Calculated properties

MgAl2GeP4 [I-4] by r2SCAN meta-GGA -> magnetic moment 0.00 μB/atom
UGdLaO6 [C2/m] by r2SCAN meta-GGA -> magnetic moment 0.00 μB/atom
Cd27Te23Se4 [F-43m] by r2SCAN+rVV10 -> magnetic moment 0.00 μB/atom
Cr2SiB2 [P-4m2] by r2SCAN meta-GGA -> magnetic moment 0.00 μB/atom
Ga2PtPr [Cmcm] by r2SCAN meta-GGA (remark: 4f moments left out) -> magnetic moment 0.00 μB/atom
As2Te2S [R-3m] by optB86b-vdW -> magnetic moment 0.00 μB/atom
NaMgTaIr [P4/nmm] by r2SCAN meta-GGA -> magnetic moment 0.00 μB/atom
BaAl2O7B2 [R32] by r2SCAN meta-GGA -> magnetic moment 0.00 μB/atom
CaNa3Cs4AsTe3 [C2/m] by HSE06+D3 -> magnetic moment 0.00 μB/atom
BiCu3Te4 [P-43m] by r2SCAN meta-GGA -> magnetic moment 0.00 μB/atom
Ni6NbSi [Pm-3m] by r2SCAN meta-GGA -> magnetic moment 0.00 μB/atom
vanadium(II) phosphate (V3(PO4)2) [Pmna] by r2SCAN+U (remark: the magnetic order is undecided) -> magnetic moment 0.00 μB/atom
Sr3NaSbO6 [R-3c] by r2SCAN meta-GGA -> magnetic moment 0.00 μB/atom
TcCuO4 [P3121] by r2SCAN+U -> magnetic moment 0.00 μB/atom
In8Zn8Sb8HTe8 [Cm] by r2SCAN+rVV10 -> magnetic moment 0.00 μB/atom
Cu2CdSiO4 [I-42m] by r2SCAN meta-GGA -> magnetic moment 0.00 μB/atom
BiLa3S6 [P21/m] by r2SCAN meta-GGA -> magnetic moment 0.00 μB/atom
Ti2FeNiO6 [P-1] by r2SCAN+U -> magnetic moment 0.00 μB/atom
SnLi2TeO6 [Pnn2] by r2SCAN+rVV10 -> magnetic moment 0.00 μB/atom
Zr2Rb3I7 [Amm2] by r2SCAN+rVV10 -> magnetic moment 0.06 μB/atom
Hg10CuGdSe4S8 [P1] by r2SCAN+rVV10 (remark: the magnetic order is undecided) -> magnetic moment 0.29 μB/atom
Si4P2S5 [P42/mcm] by HSE06 hybrid DFT -> magnetic moment 0.00 μB/atom
AgYF4 [Pnma] by r2SCAN meta-GGA -> magnetic moment 0.00 μB/atom
CrV2O4 [P1] by r2SCAN meta-GGA (remark: the magnetic order is undecided) -> magnetic moment 0.29 μB/atom